DFT results

| compound | space group | case | method | remark | result |
|---|---|---|---|---|---|
| rhombohedral PtNiBr6 | R-3 | - | DFT (r2SCAN) | not the ground state | net spin moment 0.25 μB/atom |
| orthorhombic Al3Os2Mn | Cmmm | in the MnFe2Al3 lattice | PBEsol+DMFT | - | largest long-lived d-shell local moment in the paramagnetic state 2.811 μB; maximum short-time (τ = 0) d-shell moment 3.108 μB |
| monoclinic Zn4Ru6SiGe | C2/m | - | DFT (r2SCAN) | - | mass density 10.12 g/cm^3; mean nearest-neighbour distance 2.514 Å; a 8.452 Å; unit-cell parameter b 5.909 Å; c lattice constant 6.703 Å; β (conventional cell) 108.3 deg |
| cubic Pb3BaF8 | Pm-3m | - | DFT (PBEsol) | - | direction-averaged hole mass m_h (harmonic mean) 3.605 m₀; Voigt–Reuss–Hill shear modulus 24.21 GPa; modulus of elasticity (Hill average) 65.35 GPa; elastic modulus C11 108.1 GPa; elastic modulus C12 54.38 GPa; elastic modulus C44 22.61 GPa |
| trigonal Ni2LaMgP2 | P-3m1 | - | SevenNet-l3i5 (machine-learned potential) | - | formation enthalpy -0.91 eV atom⁻¹ |
| orthorhombic GaTaHf | Ima2 | - | DFT (PBEsol) | - | lowest q = 0 optical phonon frequency ν_opt (minus sign if imaginary) 77.83 cm⁻¹; electron-phonon coupling constant λ 0.308; electron MFP at 300 K 7.109 nm |
| rhombohedral VLa2MgO6 | R-3 | - | DFT (PBEsol) | without LO-TO splitting | highest-frequency Γ mode without LO–TO splitting 720 cm⁻¹ |
| orthorhombic V2Ta3 | Fmmm | - | HSE12 | - | theoretical E_gap 0.00 eV |
| tetragonal Ti5S4 | I4/m | - | PET-OMat-S (machine-learned potential) | - | elastic modulus C44 61.00 GPa; Poisson's ratio ν_H in the Hill approximation 0.269; longitudinal sound velocity v_l (polycrystalline) 6.436 km/s; transverse wave speed c_T in a polycrystalline solid 3.620 km/s; θ_D from elastic constants 470.3 K |
| quicklime | - | (111) biaxial strain, ε = -1.6% | DFT (r2SCAN) | - | energy difference ΔE with respect to the unstrained lattice 5.697 meV atom⁻¹; avg. in-plane stress (+ = tension) -4.226 GPa |
| β-gallium(III) oxide | C2/m | (100) biaxial strain, ε = -1.2% | DFT (PBEsol) | - | energy difference ΔE with respect to the unstrained lattice 2.286 meV atom⁻¹; avg. in-plane stress (+ = tension) -2.875 GPa |
| rhombohedral Na3K3Sb2AsH3 | R3 | - | DFT (r2SCAN) | - | total (electronic + ionic) dielectric constant 12.5 |